{"formula": "zinc telluride", "sg": "F-43m, no. 216", "case": "N at the Te position (N_{Te})", "xc": "r²SCAN+rVV10 with HSE06 band edges + a hydrogenic model with r²SCAN's band mass", "remark": "spin-orbit coupling matters here, and is left out; this method missed its lab check", "transition level above valence band (0/-1) [eV]": 0.07, "transition level below conduction band (0/-1) [eV]": 2.25}
{"formula": "amorphous gallium zinc oxide (2:1 Ga:Zn) with one O replaced by N", "case": "at an O site with original Ga–O bond lengths of 1.89, 1.93 and 1.96 Å", "xc": "r2SCAN", "remark": "a learned potential made the glass; not checked against measurements, and a related check on crystals missed; one site in one model; includes a lasting rearrangement of the glass", "transition level above valence band (+1/-1) [eV]": 0.32}
{"formula": "wurtzite beryllia", "sg": "P6₃mc, no. 186", "case": "Li at the Be position (Li_{Be}), most stable configuration of each charge state", "xc": "DD-r²SCAN", "remark": "not checked against measurements", "transition level above valence band (+1/0) [eV]": 1.18, "pressure coefficient of the transition level's height above the valence band (+1/0) [meV/GPa]": -8, "pressure coefficient of the transition level's depth below the conduction band (+1/0) [meV/GPa]": 59}
{"formula": "Si2CN4", "sg": "Aea2", "case": "Al on C's site", "xc": "r²SCAN with HSE06 band edges", "remark": "an unsure finite-size correction; the host's gap may be too narrow; this method missed its lab check", "transition level above valence band (+3/+1) [eV]": 0.96, "transition level below conduction band (+3/+1) [eV]": 4.81}
{"formula": "alpha-molybdenum(IV) telluride", "case": "Re at the Mo position (Re_{Mo})", "xc": "G₀W₀@r²SCAN + r²SCAN+rVV10 relaxation energies", "remark": "spin-orbit coupling matters here, and is left out; less sure for a partly filled d or f shell; not converged with the cell's size; not checked against measurements", "transition level above valence band (+1/0) [eV]": 0.79}
{"formula": "Cd_Ga point defect in suspended monolayer GaSe", "xc": "dielectric-dependent range-separated hybrid r²SCAN", "remark": "such values missed their lab check", "transition level above valence band (+1/0) [eV]": 0.74, "transition level below conduction band (+1/0) [eV]": 3.00, "transition level relative to the vacuum level (+1/0) [eV]": -6.05, "transition level above valence band (0/-1) [eV]": 1.49, "transition level below conduction band (0/-1) [eV]": 2.25, "transition level relative to the vacuum level (0/-1) [eV]": -5.30}
{"formula": "monoclinic hafnium dioxide", "sg": "P2₁/c, no. 14", "case": "Mg–Cu complex (Mg_{Hf}–Cuᵢ), most stable configuration of each charge state", "xc": "DD-r²SCAN", "remark": "not checked against measurements", "transition level above valence band (0/-1) [eV]": 3.81, "pressure coefficient of the transition level's height above the valence band (0/-1) [meV/GPa]": 8, "pressure coefficient of the transition level's depth below the conduction band (0/-1) [meV/GPa]": 0}
{"formula": "sellaite (magnesium difluoride)", "case": "Sb at the Mg position (Sb_{Mg})", "xc": "DD-RSH-CAM", "remark": "the host's gap may be too wide", "transition level above valence band (+3/+1) [eV]": 5.76, "transition level below conduction band (+3/+1) [eV]": 8.44, "transition level above valence band (+1/0) [eV]": 9.81, "transition level below conduction band (+1/0) [eV]": 4.39, "transition level above valence band (0/-1) [eV]": 10.97, "transition level below conduction band (0/-1) [eV]": 3.24}
{"formula": "Fe adsorbed on free-standing single-layer 2H-WSe₂", "xc": "r²SCAN+rVV10 + spin-orbit coupling", "remark": "such values missed their lab check", "transition level above valence band (+1/0) [eV]": 0.52, "transition level below conduction band (+1/0) [eV]": 0.89, "transition level relative to the vacuum level (+1/0) [eV]": -4.57, "transition level above valence band (0/-1) [eV]": 1.71, "transition level below conduction band (0/-1) [eV]": -0.29, "transition level relative to the vacuum level (0/-1) [eV]": -3.38}
{"formula": "sapphire (aluminium oxide)", "case": "N–N complex (N_{O}–N_{O}), most stable configuration of each charge state", "xc": "DD-r²SCAN", "remark": "not checked against measurements", "transition level above valence band (+1/0) [eV]": 3.37, "pressure coefficient of the transition level's height above the valence band (+1/0) [meV/GPa]": -10, "pressure coefficient of the transition level's depth below the conduction band (+1/0) [meV/GPa]": 61}
{"formula": "Pd on S's site in free-standing monolayer 2H-WS2", "xc": "HSE06", "remark": "a charge is only barely stable; such values missed their lab check", "transition level above valence band (0/-1) [eV]": 2.36, "transition level below conduction band (0/-1) [eV]": 0.01, "transition level relative to the vacuum level (0/-1) [eV]": -3.76}
{"formula": "ferroelectric lithium metatantalate", "sg": "R3c, no. 161", "case": "Mo at an interstitial site (Moᵢ)", "xc": "G₀W₀@r²SCAN + r²SCAN relaxation energies", "remark": "a lower state may be missing; less sure for a partly filled d or f shell; an unsure finite-size correction; the host's gap is unsure; the guest may have taken a host atom's site; not converged with the cell's size; not checked against measurements", "transition level above valence band (+6/+5) [eV]": 2.33}
{"formula": "adjacent Se vacancies on opposite sides of the layer in free-standing monolayer 1T-HfSe₂", "xc": "r²SCAN+rVV10 + spin-orbit coupling", "remark": "a shallow level, mostly set by the cell's size; depends on the cell's size; such values missed their lab check", "transition level above valence band (+2/+1) [eV]": 0.30, "transition level below conduction band (+2/+1) [eV]": 0.48, "transition level relative to the vacuum level (+2/+1) [eV]": -5.41, "transition level above valence band (+1/0) [eV]": 0.61, "transition level below conduction band (+1/0) [eV]": 0.17, "transition level relative to the vacuum level (+1/0) [eV]": -5.11}
{"formula": "monoclinic zirconium oxide", "case": "Rh at the Zr position (Rh_{Zr}), μ_tot(q = -4) = 1 μB, μ_tot(q = -5) = 0 μB, q = -4 in a metastable atomic configuration", "xc": "HISS", "remark": "one charge is never the lowest (negative U); it has rearranged away from the named sites; this method missed its lab check", "transition level above valence band (-4/-5) [eV]": 5.33, "transition level below conduction band (-4/-5) [eV]": 0.81}
{"formula": "additional lanthanum atom in an amorphous SiBCN matrix containing 8% hydrogen", "case": "energetically preferred site of each cell, arithmetic mean over cells", "xc": "DD-PBE0 on r²SCAN geometries", "remark": "not checked against measurements; the glass is a bond-switching model; the guest binds to a flaw of the glass in some cells; this method may prefer other sites; a charge between them is left out, as it didn't stay on the guest", "transition level above valence band (+3/+1) [eV]": 1.52}
{"formula": "alpha-Ga2O3", "sg": "R-3c", "case": "Au on Ga's site", "xc": "HSE06", "remark": "spin-orbit coupling matters here, and is left out; less sure for a partly filled d or f shell; the host's gap may be too narrow", "transition level above valence band (+2/+1) [eV]": 1.89, "transition level below conduction band (+2/+1) [eV]": 2.75, "transition level above valence band (+1/0) [eV]": 2.33, "transition level below conduction band (+1/0) [eV]": 2.31, "transition level above valence band (0/-1) [eV]": 3.18, "transition level below conduction band (0/-1) [eV]": 1.46}